Calculated properties

An O atom (bonded to 1 In, 1 Ga and 1 Zn at 1.89 to 2.07 Å) in amorphous InGaZnO4 (defect-free, quenched sample 6) was studied in r²SCAN (remark: such values missed their lab check; a learned potential made the glass), where its quadrupole coupling C_Q of ¹⁷O equals 4.94 MHz and its field-gradient asymmetry η equals 0.55.